Task: estimate the rev-vdW-DF2 result for the tetragonal Al2Au2Sr (100) surface [I4/mmm] (film 8.6 angstroms in thickness) (remark: doubtful: it includes the strain energy of another functional's geometry).
Answer: E_surf 1.2 J/m^2

Task: estimate the HSE03 result for tetragonal MnTaTi2 [P4/mmm].
Answer: electronic density of states near the Fermi level (within about 0.4 eV) 0.659 states/eV per atom

Task: estimate the DFT-PBEsol result for a neutral Si-on-Mn antisite in Sr2MnSi2O7 [P-421m] (48-atom cell) (remark: doubtful: the moment doesn't fit the electron count, so bands are partly filled on this k-mesh).
Answer: cell spin magnetic moment 13.96 Bohr magnetons and maximum spin magnetic moment on a single atom 4.008 Bohr magnetons

Q: What does DFT-r2SCAN give for orthorhombic Sn3Si2 [Imma]?
A: The bulk elastic modulus is 57 GPa.

Q: What does DFT-PBEsol give for the cubic WNb (111) surface [Fd-3m] (film 18.5 angstroms in thickness)?
A: The electronic density of states near the Fermi level (within about 0.2 eV) is 0.749 states/eV per atom.

Task: estimate the DFT-PBEsol result for a neutral Ni vacancy (site 4 of 4) in Pt2PdNi9 [P4/mmm] (48-atom cell).
Answer: electronic density of states near the Fermi level (within about 0.4 eV) 1.498 states/eV per atom, spin polarisation in the vicinity of the Fermi level -53.82 %, cell spin magnetic moment 28.08 Bohr magnetons and maximum spin magnetic moment on a single atom 0.773 Bohr magnetons

Q: What does BEEF-vdW give for a neutral B-site vacancy (9-fold site) in orthorhombic CoW3B3 [Cmcm] (relative to the pure elements, supercell of 42 atoms) (remark: doubtful: it includes the strain energy of another functional's geometry)?
A: The E_f is 1.3 eV.

Q: What does DFT-HSE06 give for monoclinic HgSnCaO2Cl2 [Cm]?
A: The a-axis lattice constant is 11.99 angstrom, the lattice constant b is 3.674 angstrom, the unit cell dimension c is 7.697 angstrom, the density is 5.325 g/cm3, the mean NN distance is 2.344 angstrom and the mean Sn–neighbor distance (3 nearest neighbors) is 2.208 angstrom.

Q: What does GAM give for a Co-for-Fe substitution in tetragonal iron trifluoride [I41/amd] (1-in-8 replacement) (remark: doubtful: the run may have ended in a false, metastable or unconverged electronic or spin state)?
A: The cell spin magnetic moment is 5 Bohr magnetons.

Q: What does r2SCAN+rVV10 give for an ultrathin sheet of monoclinic In4Se3S [Pm] (2 monolayers) (remark: doubtful)?
A: The electron affinity χ is 4.4 eV.

Q: What does DFT-PBEsol give for tetragonal Ni2Co2Fe [I4mm]?
A: The transverse sound velocity vt of the polycrystalline aggregate is 3.387 km/s and the Debye temperature from elastic constants is 513.3 K.

Q: What does DFT-r2SCAN give for a neutral Al-site vacancy in rhombohedral Al3Ag4 [R3] (supercell size: 28 atoms)?
A: The avg. 1NN radial relaxation around the defect (+ outward, − inward) is -0.029 angstrom and the maximum host-atom displacement Δr_max is 0.111 angstrom.

Q: What does MS1 give for a (0001) film of Hf2Se (about 12 Å thick, with Ti for the outermost Hf) (remark: doubtful)?
A: The work function Φ is 3.8 eV.

Q: What does r2SCAN+rVV10 give for the orthorhombic Cr3V (001) surface [Cmcm] (film 4.0 angstroms in thickness)?
A: The work function Φ is 4.7 eV.

Task: estimate the HSE06+D3 result for trigonal GeGaBiS [P3m1].
Answer: a-axis lattice constant 3.962 angstrom, unit cell dimension c 8.046 angstrom, density 5.822 g/cm3, mean NN distance 2.487 angstrom and mean S–neighbor distance (3 nearest neighbors) 2.449 angstrom

Q: What does OFR2 give for a Ge-for-Si substitution (4-fold site) in orthorhombic ZnCu4Sr2Si3 [C222] (1-in-9 replacement)?
A: The electronic density of states near the Fermi level (within about 0.4 eV) is 0.404 states/eV per atom.